DFT results

LC-ωPBE-D3(BJ)/SMD//B3LYP-D4 gives the aqueous cleavage of the Si-C bond of SiF3-CH=CH2 (a cluster model of a low-k film, as made or after a plasma) by water (microsolvated by 3 additional waters, in pure water, associative channel, not the lowest located) (remark: this method missed its lab check) an overall free-energy barrier ΔG‡ (25 °C, largest climb from the reactants or any earlier minimum) of 118.7 kJ/mol. ωB97M-V/C-PCM//B3LYP-D4 predicts that HF2⁻-mediated V–O bond scission in the V2O5 model cluster VO(OH)2-OVO(OH)2 in water (1 M etchant, 3 more waters treated explicitly, bond from the metal to the incoming group forms first) (remark: this method missed its lab check; the metal has fewer neighbors than in many solids, so may react far more easily than its film; the metal may hold too few waters; ωB97M-V's barriers on metals are below measured ones; forms with a further bridge, which can be much lower, were left out) has an overall free-energy barrier ΔG‡ (25 °C, largest climb from the reactants or any earlier minimum) of 31.9 kJ/mol and a log10 of the Eyring rate constant per bond (s⁻¹) at 25 °C and 1 M etchant of 7.2. PBE0-D3(BJ)/SMD//B3LYP-D4 predicts that the aqueous oxidation of the Si-H bond of Si(CH3)3-H (a cluster model of hydrogen-rich SiC or SiCO) by HO2⁻ (concerted oxidation pathway, an alternative to the lowest one located, 3 additional explicit waters, etchant concentration 1 mol/L) (remark: this method missed its lab check) has an overall free-energy barrier ΔG‡ (25 °C, largest climb from the reactants or any earlier minimum) of 103.4 kJ/mol. PBE0-D3(BJ)/SMD//B3LYP-D4 predicts that Si–O bond scission by water in the aqueous phase for silicon oxynitride modeled as the Si(OH)3-OSi(NH2)3 cluster (in neat water with 3 additional explicit waters, associative route) (remark: this method missed its lab check) has an overall free-energy barrier ΔG‡ (25 °C, largest climb from the reactants or any earlier minimum) of 75.3 kJ/mol and a lg(k/s⁻¹) per bond from Eyring theory in pure H2O at 25 °C of -0.4. LC-ωPBE-D3(BJ)/SMD//B3LYP-D4 predicts that HF2⁻ cleavage of Si-O in Si(CH2SiH3)(OH)2-OSiH3(aq), a cluster model of a low-κ film or a silane monolayer (explicit solvation by 3 further H2O, 1 mol dm⁻³ etchant, by an associative mechanism) (remark: this method missed its lab check) has an overall free-energy barrier ΔG‡ (25 °C, largest climb from the reactants or any earlier minimum) of 64.2 kJ/mol and a log10 of the Eyring rate constant per bond (s⁻¹) at 25 °C and 1 M etchant of 1.5. ωB97M-V/C-PCM//B3LYP-D4 predicts that Si(SiH3)2F-H + H2O (aqueous Si–H cleavage, H3PO4-assisted, Si cluster model) (explicit solvation by 3 further H2O, 1 mol dm⁻³ etchant, by an associative mechanism) (remark: this method missed its lab check) has an overall free-energy barrier ΔG‡ (25 °C, largest climb from the reactants or any earlier minimum) of 91.0 kJ/mol and a log10 of the Eyring rate constant per bond (s⁻¹) at 25 °C and 1 M etchant of -3.2. ωB97M-V/SMD//B3LYP-D4 predicts that the aqueous oxidation of the Si-P bond of SiH2(OH)-PH2 (a cluster model of phosphorus-doped silicon) by H2O2 with F⁻ (3 further explicit waters, etchant at 1 mol/L, its parts already together, an alternative to the lowest path found, multistep oxidation) (remark: this method missed its lab check) has an overall free-energy barrier ΔG‡ (25 °C, largest climb from the reactants or any earlier minimum) of 83.0 kJ/mol. r2SCAN-D4/SMD//B3LYP-D4 predicts that the aqueous cleavage of the Si-O bond of SiF3-OSi(OH)3 (a cluster model of SiO2) by F⁻ (no further explicit waters, etchant at 1 mol/L, associative path) (remark: this method missed its lab check; rough, as its top isn't a saddle; with so few waters the barrier may be far off) has an overall free-energy barrier ΔG‡ (25 °C, largest climb from the reactants or any earlier minimum) of 141.1 kJ/mol and a log10 of the Eyring rate constant per bond (s⁻¹) at 25 °C and 1 M etchant of -11.9. ωB97M-V/C-PCM//B3LYP-D4 gives the aqueous cleavage of the Ge-Ge bond of Ge(GeH3)(OH)2-GeH3 (a cluster model of germanium) by water (no further explicit waters, etchant at 1 mol/L, an alternative to the lowest path found, direct path with no adduct) (remark: this method missed its lab check; ωB97M-V's barriers for Ge and SiGe are far above those from measured etch rates) an overall free-energy barrier ΔG‡ (25 °C, largest climb from the reactants or any earlier minimum) of 179.8 kJ/mol. ωB97M-V/C-PCM//B3LYP-D4 predicts that water-induced Si–O bond rupture in a low-κ organosilicate modeled as a Si(CH3)3-OH cluster in aqueous solution (extra explicit H2O: 3, medium: pure water, mechanism: direct with no adduct) (remark: this method missed its lab check) has an overall free-energy barrier ΔG‡ (25 °C, largest climb from the reactants or any earlier minimum) of 161.6 kJ/mol and a lg(k/s⁻¹) per bond from Eyring theory in pure H2O at 25 °C of -15.5. LC-ωPBE-D3(BJ)/SMD//B3LYP-D4 predicts that the reaction of HF with Si(OH)3–OSi(OH)3 (model compound for SiO2) that cleaves the Si–O linkage in aqueous solution (plus 2 explicit H2O, etchant conc. 1 M, proceeding associatively on a path other than the lowest found) (remark: this method missed its lab check) has an overall free-energy barrier ΔG‡ (25 °C, largest climb from the reactants or any earlier minimum) of 69.6 kJ/mol. ωB97M-V/C-PCM//B3LYP-D4 gives the aqueous cleavage of the Sn-O bond of Sn(OH)3-OSn(OH)2CH3 (a cluster model of a tin-oxo resist) by HF with H3O⁺ (with 3 extra waters treated explicitly, 1 mol L⁻¹ preassembled etchant, metal first coordinates the incoming group) (remark: this method missed its lab check; the metal has fewer neighbors than in many solids, so may react far more easily than its film; the metal may hold too few waters; ωB97M-V's barriers on metals are below measured ones; forms with a further bridge, which can be much lower, were left out) an overall free-energy barrier ΔG‡ (25 °C, largest climb from the reactants or any earlier minimum) of 53.9 kJ/mol and a per-bond log10 TST rate (rate in s⁻¹) for 1 M preassociated etchant at T = 25 °C of 3.4. LC-ωPBE-D3(BJ)/SMD//B3LYP-D4 gives the aqueous reaction of HF with SiF3–NHSiH3 (a molecular model of silicon nitride) to cleave the Si–N linkage (explicit solvation by 2 further H2O, 1 mol dm⁻³ etchant, by an associative mechanism) (remark: this method missed its lab check; rough, as its top isn't a saddle; ωB97M-V's Si-N barriers are far below those from measured etch rates) an overall free-energy barrier ΔG‡ (25 °C, largest climb from the reactants or any earlier minimum) of 48.1 kJ/mol and a log10 of the Eyring rate constant per bond (s⁻¹) at 25 °C and 1 M etchant of 4.4. LC-ωPBE-D3(BJ)/SMD//B3LYP-D4 predicts that the aqueous cleavage of the Si-C bond of Si(OH)2-CH2 in the ring Si(OH)2CH2(SiH2CH2) (a cluster model of SiC or SiCO) by acid hydrolysis with H3O⁺ (3 further explicit waters, etchant at 1 mol/L, an alternative to the lowest path found, dissociative path) (remark: this method missed its lab check; rough, as a constrained structure stands in for a saddle; probably too high, as the hydronium must stay beside the bond) has an overall free-energy barrier ΔG‡ (25 °C, largest climb from the reactants or any earlier minimum) of 116.9 kJ/mol. r2SCAN-D4/SMD//B3LYP-D4 predicts that the Si-Si bond oxidation of SiH(OSiH3)(SiH3)-SiH3 (cluster model of silicon's native oxide) by H2O2 with NH3 in aqueous solution (stepwise oxidation mechanism, with 3 additional explicit waters, etchant as a preformed complex at 1 M) (remark: this method missed its lab check) has an overall free-energy barrier ΔG‡ (25 °C, largest climb from the reactants or any earlier minimum) of 31.8 kJ/mol and a per-bond log10 TST rate (rate in s⁻¹) for 1 M preassociated etchant at T = 25 °C of 7.2. r2SCAN-D4/SMD//B3LYP-D4 predicts that aqueous-phase scission of the titanium–oxygen bond in Ti(OH)2F-OTi(OH)3 (a molecular model for TiO2) by the F⁻ ion (3 additional explicit waters, etchant concentration 1 mol L⁻¹, via initial coordination of the entering ligand to the metal, not the lowest route located) (remark: this method missed its lab check; the metal has fewer neighbors than in many solids, so may react far more easily than its film; the metal may hold too few waters; ωB97M-V's barriers on metals are below measured ones; forms with a further bridge, which can be much lower, were left out) has an overall free-energy barrier ΔG‡ (25 °C, largest climb from the reactants or any earlier minimum) of 51.2 kJ/mol.